ferroelectric LiTaO3 (R3c), neutral O vacancy, 40-atom cell, from the pure elements by DFT-PBEsol → E_f 6.60 eV
SnGe (R-3m) by DFT-PBEsol → formation energy from the elements 0.02 eV per atom